W₂Ta₃ (I4/mmm, tetragonal) was studied in EAM (force field), where its lowest Γ-point phonon frequency excluding acoustic modes (imaginary reported as negative) equals 89.98 cm^-1.

Ba2Ga3Si (P-6m2) was studied in DFT (r2SCAN), where its density of states N(E) averaged over approximately EF ± 0.2 eV equals 0.534 states/eV per atom, its direction-averaged Drude plasma frequency equals 3.198 eV, its in-plane Drude plasma frequency equals 3.824 eV, its direction-averaged resistivity scaling figure of merit (ρ0λ) equals 23.51 10⁻¹⁶ Ω m² and its ab-plane ρ × λ equals 16.63 10⁻¹⁶ Ω m².

Al₂InP₂As (P3m1, trigonal) was studied in hybrid DFT (HSE06) (remark: doubtful: it includes the strain energy of another functional's geometry), where its formation energy equals -0.56 eV atom⁻¹.

ordered Mg₀.₂₅Zn₀.₂₅Cd₀.₂₅Hg₀.₂₅Se (I4̄, tetragonal) was studied in DFT (PBEsol), where its bulk modulus K equals 53 GPa.

YRb₃I₆ (R3̄, rhombohedral) was studied in DFT (r2SCAN), where its formation energy equals -1.85 eV atom⁻¹.

Within CHGNet 0.3.0+D3(BJ) (machine-learned potential), ordered W₀.₇₅Mo₀.₂₅S₁.₂₅Se₀.₇₅ (P3m1, trigonal) (+1.6% uniaxial deformation along [112̄0], cell otherwise fixed) is found to have an energy difference ΔE with respect to the unstrained lattice of 1.894 meV atom⁻¹ and a uniaxial stress (tension positive) of 2.056 GPa.

Within MACE-MPA-0 (machine-learned potential), Al₇InN₅P₃ (Pm, monoclinic) is found to have a cell volume per atom of 14.5 A^3/atom.

SnSi₂ (P3m1, trigonal) (+3.6% biaxial strain in (0001), no Poisson relaxation) was studied in DFT (r2SCAN), where its energy difference ΔE with respect to the unstrained lattice equals 32.62 meV atom⁻¹ and its average in-plane stress (tensile positive) equals 5.401 GPa.

In3Al2N4As (R3m) (-3% biaxial strain in the (10-10) plane, other dimensions held) was studied in PET-OMat-S (machine-learned potential), where its energy difference ΔE with respect to the unstrained lattice equals 24.83 meV atom⁻¹ and its average in-plane stress (tensile positive) equals -8.826 GPa.

InMg₃N₃ (P4/mmm, tetragonal) was studied in DFT (r2SCAN), where its density of states N(E) averaged over approximately EF ± 0.2 eV equals 0.370 states/eV per atom.

Within PET-OMAD-S+D3(BJ) (machine-learned potential), GaIn₂TeSe₂ (P3m1, trigonal) (under uniaxial strain of -1.6% in the [112̄0] direction) (remark: without LO-TO splitting) is found to have a highest Γ-point phonon frequency of 258 cm^-1.

Within DFT (r2SCAN), ordered Ga₀.₂₅Al₀.₇₅P₀.₅As₀.₅ (R3m, rhombohedral) (at the lattice parameters of GaAl₃P₂Sb₂) is found to have a lowest Γ-point phonon frequency excluding acoustic modes (imaginary reported as negative) of 67.37 cm^-1.